Simulation summary

Q: What does detailed balance with unit sticking on r2SCAN+rVV10//rev-vdW-DF2 give for SiClF3* on Ni/Si-terminated NiSi(111) (remark: the same calculation in rev-vdW-DF2 missed its lab check on binding energies)?
A: The log10 of the desorption rate constant in s⁻¹ (200 °C) is 12.8, the log10 of the desorption rate constant in s⁻¹ (300 °C) is 13.2 and the log10 of the desorption rate constant in s⁻¹ (400 °C) is 13.4.

Q: What does HSE06 give for Ge_i diffusion in diamond cubic Si [Fd-3m] (path: the lowest for long-range travel, charge 0)?
A: The migration barrier is 0.56 eV.